First-principles data

Sc3PdSn2 (P4/mmm, No. 123) was studied in PBEsol, where its density of electronic states g(E) within roughly 0.4 eV on either side of the Fermi level equals 0.825 states/eV per atom, its Voigt–Reuss–Hill shear modulus equals 28.81 GPa, its VRH-averaged elastic modulus E equals 77.75 GPa, its c11 equals 122.6 GPa, its c12 equals 56.00 GPa and its c13 equals 74.08 GPa. A neutral Co-on-Ge antisite defect (Co_Ge) in Ru3Co3Ge2Si4 (Amm2, No. 38) (calculated in a cell of 36 atoms) was studied in r2SCAN, where its density of electronic states g(E) within roughly 0.4 eV on either side of the Fermi level equals 0.338 states/eV per atom, its degree of spin polarisation around EF equals 29.46 %, its total magnetization of the cell equals 8.877 Bohr magnetons and its largest local spin magnetic moment μ_spin equals 1.661 Bohr magnetons. A neutral W-on-Cr antisite defect (W_Cr) in Ta4WCr (P4/mmm, No. 123) (calculated in a cell of 24 atoms) was studied in r2SCAN, where its density of electronic states g(E) within roughly 0.4 eV on either side of the Fermi level equals 0.975 states/eV per atom. Within r2SCAN, RhPt2Zn4 (I4/mmm, No. 139) is found to have a density of electronic states g(E) within roughly 0.4 eV on either side of the Fermi level of 0.268 states/eV per atom. Ba3MgLa3Se8 (R-3m, No. 166) was studied in HSE06, where its density of electronic states g(E) within roughly 0.4 eV on either side of the Fermi level equals 0.225 states/eV per atom. Within r2SCAN, substitutional Ga on the Sn site (Ga_Sn) (next to 2 Au, 3 Cu and 6 U) in U2CuAuSn2 (P-6m2, No. 187) (x_Ga = 25%) is found to have a density of electronic states g(E) within roughly 0.4 eV on either side of the Fermi level of 0.872 states/eV per atom, a degree of spin polarisation around EF of 47.29 %, a total magnetization of the cell of 12.34 Bohr magnetons and a largest local spin magnetic moment μ_spin of 2.475 Bohr magnetons. Substitutional W on the Hf site (W_Hf) (14-fold site) in Hf3Ru4Al (R-3m, No. 166) (1 of 12 replaced) was studied in r2SCAN+D3(BJ)+SOC, where its density of electronic states g(E) within roughly 0.4 eV on either side of the Fermi level equals 0.290 states/eV per atom. Within LDA, TiCo2NiSi5 (P3m1, No. 156) is found to have a density of electronic states g(E) within roughly 0.4 eV on either side of the Fermi level of 0.428 states/eV per atom. Mo substituting for W in TaW2 (I4/mmm) (1 in 18) was studied in r2SCAN, where its density of electronic states g(E) within roughly 0.4 eV on either side of the Fermi level equals 0.423 states/eV per atom. Sb substituting for Se (site 5 of 5) in Hf3TiSe5Te3 (P3m1) (5% Sb) was studied in HSEsol, where its density of electronic states g(E) within roughly 0.4 eV on either side of the Fermi level equals 0.166 states/eV per atom. Within r2SCAN+SOC, TiNbRu2 (P4/mmm, No. 123) is found to have a density of electronic states g(E) within roughly 0.4 eV on either side of the Fermi level of 0.754 states/eV per atom. HfZrSi2Se8 (I-4) was studied in WC, where its density of electronic states g(E) within roughly 0.4 eV on either side of the Fermi level equals 0.169 states/eV per atom. WMo4N5 (P-6m2, No. 187) was studied in LDA, where its density of electronic states g(E) within roughly 0.4 eV on either side of the Fermi level equals 0.558 states/eV per atom. Substitutional Zn on the Au site (Zn_Au) (site 3 of 4) in Au4Ga3Sb3 (P3m1, No. 156) (1 of 12 replaced) was studied in HISS, where its density of electronic states g(E) within roughly 0.4 eV on either side of the Fermi level equals 0.285 states/eV per atom. Within PBEsol, substitutional Sc on the Ta site (Sc_Ta) (site 2 of 4) in Ta8RuAlC6 (P-6m2, No. 187) (x_Sc = 3.12%) is found to have a density of electronic states g(E) within roughly 0.4 eV on either side of the Fermi level of 0.323 states/eV per atom. Within r2SCAN+rVV10, NbW3Mo2C3 (P3m1, No. 156) is found to have a density of electronic states g(E) within roughly 0.4 eV on either side of the Fermi level of 0.417 states/eV per atom.